Simulation summary

compound & case & method & result \\
\hline
the second transition state in the aqueous cleavage of the Si-Br bond of Si(SiH3)3-Br (a cluster model of silicon after a halogen's etch) by water (helped by F⁻) & 3 further explicit waters, etchant at 1 mol/L, associative path; at this point: Si-Br breaks and 2 H transfers & ωB97M-V/SMD//B3LYP-D4 & Si-Br Wiberg bond order (bond to the leaving group) 0.19; intrinsic atomic orbital charge on the central Si 0.38 e; intrinsic atomic orbital charge on the leaving Br -0.73 e \\
the second transition state in the aqueous cleavage of the Si-Br bond of SiH(SiH3)2-Br (a cluster model of silicon after a halogen's etch) by HF2⁻ & 3 further explicit waters, etchant at 1 mol/L, associative path; at this point: Si-Br breaks & ωB97M-V/SMD//B3LYP-D4 & Si-Br Wiberg bond order (bond to the leaving group) 0.56; intrinsic atomic orbital charge on the central Si 0.58 e; intrinsic atomic orbital charge on the leaving Br -0.52 e \\
transition state in the aqueous cleavage of the Si-Br bond of SiH(SiH3)2-Br (a cluster model of silicon after a halogen's etch) by HF & 3 further explicit waters, etchant at 1 mol/L, direct path with no adduct; at this point: Si-F forms, Si-Br breaks and 2 H transfers & ωB97M-V/SMD//B3LYP-D4 & Si-Br Wiberg bond order (bond to the leaving group) 0.70; intrinsic atomic orbital charge on the central Si 0.38 e; intrinsic atomic orbital charge on the leaving Br -0.43 e; Si-F Wiberg bond order (forming bond) 0.14 \\
first transition state in the aqueous cleavage of the Si-Br bond of SiH(SiH3)2-Br (a cluster model of silicon after a halogen's etch) by HF2⁻ & 3 further explicit waters, etchant at 1 mol/L, associative path; at this point: Si-F forms and H transfer & ωB97M-V/SMD//B3LYP-D4 & Si-Br Wiberg bond order (bond to the leaving group) 0.73; intrinsic atomic orbital charge on the central Si 0.39 e; intrinsic atomic orbital charge on the leaving Br -0.44 e; Si-F Wiberg bond order (forming bond) 0.12 \\
intermediate in the aqueous cleavage of the Si-Br bond of SiH2(SiH3)-Br (a cluster model of silicon after a halogen's etch) by water & 3 further explicit waters, in pure water, associative path; at this point: adduct & ωB97M-V/SMD//B3LYP-D4 & Si-Br Wiberg bond order (bond to the leaving group) 0.38; intrinsic atomic orbital charge on the central Si 0.69 e; intrinsic atomic orbital charge on the leaving Br -0.69 e; Si-O Wiberg bond order (new bond) 0.44 \\
second transition state in the aqueous cleavage of the Si-Br bond of Si(SiH3)3-Br (a cluster model of silicon after a halogen's etch) by water (helped by HF) & 3 further explicit waters, etchant at 1 mol/L, associative path; at this point: Si-Br breaks and 2 H transfers & ωB97M-V/SMD//B3LYP-D4 & Si-Br Wiberg bond order (bond to the leaving group) 0.19; intrinsic atomic orbital charge on the central Si 0.37 e; intrinsic atomic orbital charge on the leaving Br -0.68 e \\
SiH$_{3}$-Br in aqueous solution & before reaction begins at the bond denoted by the dash & ωB97M-V/SMD//B3LYP-D4 & Si-Br Wiberg bond order (bond to the leaving group) 0.91; intrinsic atomic orbital charge on the central Si 0.74 e; intrinsic atomic orbital charge on the leaving Br -0.33 e; HOMO energy -10.611 eV; LUMO energy (may be a diffuse state) 0.806 eV \\
intermediate in the aqueous cleavage of the Si-Br bond of Si(SiH3)3-Br (a cluster model of silicon after a halogen's etch) by HO2⁻ (keeping its O-O bond) & 3 further explicit waters, etchant at 1 mol/L, associative path; at this point: adduct & ωB97M-V/SMD//B3LYP-D4 & Si-Br Wiberg bond order (bond to the leaving group) 0.30; intrinsic atomic orbital charge on the central Si 0.33 e; intrinsic atomic orbital charge on the leaving Br -0.67 e; Si-O Wiberg bond order (new bond) 0.45 \\
the second transition state in the aqueous cleavage of the Si-Br bond of SiH2(SiH3)-Br (a cluster model of silicon after a halogen's etch) by acid hydrolysis with H3O⁺ & 3 further explicit waters, etchant at 1 mol/L, associative path; at this point: Si-Br breaks and H transfer & ωB97M-V/SMD//B3LYP-D4 & Si-Br Wiberg bond order (bond to the leaving group) 0.21; intrinsic atomic orbital charge on the central Si 0.75 e; intrinsic atomic orbital charge on the leaving Br -0.67 e \\